Computed values

Crystal  System  Method  Remark  Stable charge state with the Fermi level at the VBM of monolayer WS₂ [e]  Thermodynamically stable charge state q at E_F = E_c of monolayer WS₂ [e]
S_O near the a-HfO₂/monolayer WS₂ interface  6.0 Å from interface 1 in a-HfO₂, coordinated by 3 Hf  TASK  one site in one model; shallow levels aren't counted  2  0.00